formula & space group & theory & remark & result \\
\hline
Ni$_2$Pt$_3$Pd$_3$Co$_4$ & P1, No. 1 & SevenNet-l3i5 (machine-learned potential) & - & elastic Debye temperature 314.5 K \\
CrRu5 & Cm & GGA-PBEsol & - & elastic Debye temperature 576.0 K \\
KHI$_2$ & I4/mcm, No. 140 & GGA-PBEsol & - & elastic Debye temperature 129.9 K \\
Pb6STe5 & P-3m1 & GGA-PBEsol & - & elastic Debye temperature 189.6 K \\
Ba$_3$Na$_3$AsSb$_2$ & P-62m, No. 189 & GGA-PBEsol & - & elastic Debye temperature 216.3 K \\
Pd$_2$PtHf & I4/mmm, No. 139 & GGA-PBEsol & - & elastic Debye temperature 320.4 K \\
Al$_8$Au$_2$Cu$_2$Ca & C2/m, No. 12 & MACE-MPA-0 (machine-learned potential) & - & elastic Debye temperature 355.1 K \\
Ga$_6$Co$_4$TiSc & Amm2, No. 38 & r²SCAN & - & elastic Debye temperature 330.7 K \\
CrNa$_3$SiCO$_7$ & P2$_1$/m, No. 11 & r²SCAN & - & elastic Debye temperature 491.5 K \\
PtRh$_2$V & Ama2, No. 40 & GGA-PBEsol & - & elastic Debye temperature 429.6 K \\
AlCo$_2$Ir & P4/mmm, No. 123 & GGA-PBEsol & - & elastic Debye temperature 498.6 K \\
Zr2TiPt2Ni & P21/m & MACE-MPA-0 (machine-learned potential) & - & elastic Debye temperature 248.4 K \\
Li4Ba2SrCaP4 & C2/m & GGA-PBEsol & - & elastic Debye temperature 363.7 K; hole mass (harmonic mean over directions) 0.222 m_e; highest zone-centre vibration of the computed cell 425.7 cm⁻¹ \\
Al$_3$Ag$_2$CuY$_3$ & P-62m, No. 189 & PET-MAD-S 1.6 (machine-learned potential) & - & elastic Debye temperature 328.9 K \\
Au$_2$AgRbSe$_2$ & C2/m, No. 12 & PET-OMat-S+D3(BJ) (machine-learned potential) & doubtful: it relaxed to a cell whose proportions differ from the given one's by over 8% & elastic Debye temperature 118.7 K \\
In5P4Sb & Cm & SevenNet-0 (machine-learned potential) & - & elastic Debye temperature 229.5 K \\